Simulation summary

crystal  space group  functional  longitudinal speed of sound in a polycrystal [km/s]  transverse speed of sound in a polycrystal [km/s]  elastic Debye temperature [K]  experiment
Zr3SiC  Pm-3m  SevenNet-l3i5 (machine-learned potential)  6.003  2.995  383.2  -
MgCdSi2P4  No. 82  PBEsol  6.374  3.393  410.2  -
pyrite-type lead dioxide  -  PBEsol  4.743  2.410  342.3  -
Ag2Au2Sn  No. 8  PBEsol  3.363  1.347  173.5  -
ScZrRuIr  F-43m  PET-OMat-S (machine-learned potential)  5.113  2.710  349.2  -
AlIn2Ga2As5  No. 8  PBEsol  4.609  2.589  294.3  -
ZrCu2Zn  No. 225  PET-OMAD-S (machine-learned potential)  4.585  2.033  281.1  -
ZrTi3Pd2  Amm2  PBEsol  5.483  2.778  363.7  -
ordered Ta0.5Nb0.5W2  No. 35  PBEsol  4.957  2.555  336.3  -
B8As7P  No. 156  PET-MAD-S 1.6 (machine-learned potential)  7.785  4.997  687.1  -
Sr2NiAgSi6  No. 38  PBEsol  5.715  3.231  408.4  -
LiCuGa2Se3S  No. 1  PBEsol  4.358  2.296  276.1  -
Ca2Hf3ZrIr4  No. 21  PBEsol  3.949  1.741  210.0  -
Ga2AlAs3  No. 36  PBEsol  5.117  2.930  342.2  -
NiPd3O4  No. 69  r2SCAN  5.605  2.323  343.6  -
NbRhSb  No. 216  PET-OMAD-S (machine-learned potential)  4.643  2.249  281.1  -
Ti2AuB2  No. 65  PBEsol  6.587  3.901  569.4  -
LiPdP  No. 216  MACE-MPA-0 (machine-learned potential)  4.750  2.229  299.9  -
Hg2Zn4TeSSe4  No. 5  PBEsol  3.723  1.868  214.4  -
GaAl2BAs4  Amm2  PBEsol  5.719  3.311  400.3  -
In3Ga2P4As  No. 44  PBEsol  4.995  2.778  320.7  -
B2Al2PAs3  No. 8  PBEsol  6.739  3.991  507.2  -
Mn3Pb  No. 63  PBEsol  4.338  2.339  322.2  -
TaFeCoPb  No. 216  PET-OMat-S (machine-learned potential)  4.408  2.231  299.9  -
rock salt silver bromide  No. 225  PBEsol  3.122  1.248  148.3  longitudinal speed of sound 3.06 km/s (low temperature, LA phonon velocity near zone centre), Debye temperature 140 K (calorimetric, fit at T near theta/2)
TaNb6Ag  No. 200  MACE-MPA-0 (machine-learned potential)  4.750  2.278  289.6  -
Mg3Sr  No. 225  PBEsol  4.448  2.462  270.4  -
Na2InAlSeS3  No. 1  PBEsol  3.790  1.819  208.4  -
Ba2MgInZn2Ga4  No. 21  HSE06  4.113  2.573  292.1  -
Rb3GaH6  Fm-3m  PET-OMat-S (machine-learned potential)  3.426  1.853  235.3  -
Rb2HgSe  No. 225  PET-MAD-S 1.6 (machine-learned potential)  2.230  1.243  125.4  -
Sc3InO  No. 221  PET-OMAD-S (machine-learned potential)  5.889  3.401  437.8  -